crystal, case, functional, av. Pb–Cl bond distance [angstrom], mean Pb–O(water) bond distance [angstrom], no. of H-bonds donated to outer H₂O, number of hydrogen bonds accepted from outer-sphere water molecules
aqueous [PbCl3(H2O)]⁻, "seesaw, singlet", B3LYP-D4/C-PCM with 12 explicit outer waters, 2.791, 2.809, 2, 7